When ScZrCu2Ga2 in P-6m2 is calculated with r2SCAN+D3(BJ)+SOC, the formation energy from the elements is -0.5 eV/atom.